{"compound": "BaSrBi4S12", "space_group": "C2/m", "method": "HSE12", "remark": "doubtful: it includes the strain energy of another functional's geometry", "energy of mixing from BaBi2S6 and SrBi2S6 in the P-31m structure [meV/atom]": 3.199}